Computed values

compound & symmetry & method & 6d-projected electron count per Th site in the occupied bands & 5f-projected electron count per Th site in the occupied bands & centre of gravity of the occupied Th 5f states with respect to the top of the valence band [eV] & 4s-projected electron count per As site in the occupied bands & centre of gravity of the occupied As 4s states with respect to the top of the valence band [eV] & 4p-projected electron count per As site in the occupied bands \\
\hline
Th$_3$As$_4$ & I$\bar{4}$3d & r²SCAN+rVV10 & 2.5 & 0.6 & -1.42 & 1.5 & -10.07 & 3.6 \\